First-principles data

[hybrid DFT (HSE06)] Sn3GeS6 (P2_1/m, No. 11): computed bandgap energy = 1.0 eV
[DFT (r2SCAN)] PtMnHf2 (P4/mmm, No. 123): bulk resistivity times mean free path along the axis where the product is largest = 10.5 ×10⁻¹⁶ Ω m², transport spin polarization = 27 %
[DFT (r2SCAN)] SnNb3B2 (P6_3/mmc, No. 194): reflectivity at 450 nm = 46 %, reflectivity at 550 nm = 50 %, reflectivity at 633 nm = 50 %, reflectivity at 650 nm = 50 %
[DFT (r2SCAN)] IrYCa (C2/m, No. 12): C_abs/V of a small sphere in water (400–700 nm) = 18 μm²/μm³, C_abs/V of a small sphere in water (700–1350 nm) = 6.1 μm²/μm³